compound & space group & case & theory & remark & ²⁹Si a_iso [MHz] & axial component b of the ²⁹Si hyperfine tensor (A∥ = a + 2b) [MHz] \\
\hline
Si2N2O & Cmc21, No. 36 & antisite oxygen on the nitrogen sublattice (O(N)), charge -2, spin 1/2, about C1 symmetry, nucleus: Si with 2 O at 1.71 to 1.75 Å and 2 N at 1.75 to 1.81 Å, 2.83 Å from the atom with the most spin & PBEsol on HSE06 geometries & this charge is never the stable one; the isotropic part lacks core polarization & -327 & -18.0 \\
diamond cubic Si & Fd-3m & interstitial Pt, charge +1, spin 1/2, about C2h symmetry, nucleus: Si with 4 Si at 2.32 to 2.58 Å and 1 Pt at 2.39 Å, with the most spin, mean of 2 alike & DD-PBE0 on HSE06 geometries & probably depends on the cell's size; the isotropic part lacks core polarization & -9.68 & -11.2 \\